DFT (r2SCAN) run on diffusion of the W vacancy along the (114)[1-10] symmetric tilt grain boundary in C11b WSi2 (remark: not checked against measurements) finished: segregation energy from the same defect in bulk WSi2 (negative if bound) = -1.48 eV